Computed values

HISS run on (Si2O)≡Si• + S near the interface of HfO₂/SiO₂ on Si(001), 0.5 Å into the Si from interface 4, the lower (001) face of Si against SiO2 (remark: one site in one model; a lower structure may be missing; the passivant also bonds to other atoms; its rebonding leaves an atom further out short of a bond; the same calculation in HSE06 missed its lab check) finished: defect level (+1/0) above E_V of silicon = 0.34 eV
rev-vdW-DF2 with HSE06 band edges run on rock-salt PbSe [Fm-3m], point defect As_Se, with the pure elements as reservoirs (remark: not checked against measurements) finished: defect formation energy E^f for a mid-gap Fermi level = 1.21 eV, stable charge state q at midgap E_F = -1 e
LAK ΔSCF on r²SCAN geometries run on W(001)/o-Hf₀.₅Zr₀.₅O₂/W(001) capacitor with an excess of 6.0 O/nm², O atom (bonded to 1 Si at 1.70 Å, 2 Hf at 2.19 to 2.28 Å and 1 Zr at 2.33 Å; bonded to the added Si; 4.4 Å into the orthorhombic Hf0.5Zr0.5O2 from the electrode's outer plane that the polarization points towards) at Si on Zr's site (3.5 Å into the orthorhombic Hf0.5Zr0.5O2 from the electrode's outer plane that the polarization points towards) in a stack (remark: atoms' shifts narrowly missed their lab check; one small model of the interface; the stack has a lower, rebuilt form; atoms move off their sites; the oxide's binding energies are probably too high) finished: O 1s CEBE (zero at E_F, scale calibrated to one measured line) = 532.54 eV
harmonic transition-state theory on optB88-vdW//rev-vdW-DF2 run on dissociation of adsorbed WCl₅ into adsorbed WCl₄ and Cl on H-covered, Si-terminated tetragonal WSi₂(112) (7.2 H nm⁻²), 1.24 nm² cell (remark: the same calculation in rev-vdW-DF2 missed its lab check on clean surfaces' barriers; the layer rearranges into a higher form than its reference, and a lower one may exist; the surface itself rearranges; may be too fast, as any rise to the separated fragments isn't counted) finished: log10 of the forward rate constant in s⁻¹ at 200 °C = 7.5, log10 of the forward rate constant in s⁻¹ at 300 °C = 8.3, log10 of the forward rate constant in s⁻¹ at 400 °C = 8.9
rev-vdW-DF2 run on single Sc_Si substitutional defect in the first atomic layer of CsCl-type RuSi(110) with mixed Ru/Si termination (remark: this method missed its lab check on pure metals) finished: substitution energy of Sc for Si relative to bulk Sc and bulk Si = -1.02 eV, seg. energy (ref. like site at depth 4.2 Å, negative favors this site) = -0.16 eV
PBE0-D3(BJ)/SMD//B3LYP-D4 run on oxidation of the Ge-Ge bond in the GeH₂(GeH₃)-GeH₃ cluster (a model for germanium) by H₂O₂ in the presence of F⁻ in aqueous medium, 3 further explicit waters, etchant at 1 mol/L, its parts already together, one-step oxidation (remark: this method missed its lab check) finished: G_TS − G_reactants (separated reactants) for making 2 Ge-O bonds, breaking Ge-Ge and O-O and transferring H, at 25 °C = 155.5 kJ mol⁻¹
r²SCAN-D4/SMD//B3LYP-D4 run on the aqueous cleavage of the Si-O bond of Si(OSiH3)F2-OSiH3 (a cluster model of SiO2) by water, 4 further explicit waters, in pure water, an alternative to the lowest path found, associative path (remark: this method missed its lab check) finished: free energy of activation ΔG_act (25 °C, max. rise from reactants or any prior minimum) = 43.0 kJ mol⁻¹
r²SCAN on r²SCAN+rVV10 geometries run on bare α-Al2O3(0001), surface Al atom (bonded to 3 O, and to Cl of the adsorbate; 0.4 Å above the adsorbate-free surface's top heavy atom; Al-O 1.72 to 1.76 Å, Al-adsorbate Cl 2.20 Å) beside intact adsorbed SnCl4, coverage 0.73 per nm² (remark: partly dissociated, with a bond stretched by over 18%; at best metastable, as a reacted form is lower) finished: Bader charge on Al in the ground state = 2.47 e, Al Bader charge (core-hole state, incl. hole charge) = 2.89 e
HSE06 run on nitrogen vacancy near the a-Al₂O₃/a-Si₃N₄ interface, 3.1 Å into the amorphous Si3N4 from interface 2, at a site bonded to 3 Si, Fermi level at the VBM of amorphous Si3N4, against N2 molecules (remark: one site in one model; the carrier is trapped on other atoms nearby; not checked against measurements) finished: formation energy, charge state +2 = 1.01 eV
transition-state theory with Eckart tunneling on PW6B95-D3(BJ)//ωB97X-D3(BJ) run on homogeneous gas-phase protolytic reaction between GeCl₄ and HBr producing GeBrCl₃ and HCl (remark: the same calculation in ωB97M-V missed its lab check on rates) finished: log10 of the high-pressure-limit rate constant (cm³ molecule⁻¹ s⁻¹) at 100 °C = -31.0, log10 of the high-pressure-limit rate constant (cm³ molecule⁻¹ s⁻¹) at 200 °C = -27.1, log10 of the high-pressure-limit rate constant (cm³ molecule⁻¹ s⁻¹) at 300 °C = -24.6, log10 of the high-pressure-limit rate constant (cm³ molecule⁻¹ s⁻¹) at 400 °C = -22.7
DD-PBE0 on HSE06 geometries run on wurtzite AlN [P63mc], Mg on Al's site next to Zr on Al's site, charge -1, spin 1/2, about Cs symmetry, nucleus: Al with 4 N at 1.86 to 1.91 Å, 3.3 Å from the atom with the most spin, mean of 2 alike (remark: the isotropic part lacks core polarization) finished: a_iso(²⁷Al) = 11.5 MHz, axial part b of the aluminum-27 hyperfine interaction (A∥ = A_iso + 2b) = 1.22 MHz
r²SCAN-D4//ωB97X-D3(BJ) run on the gas-phase insertion Sn(CH3)4 + SiF2 → Sn(SiF2CH3)(CH3)3 finished: 298 K reaction enthalpy = -194.5 kJ mol⁻¹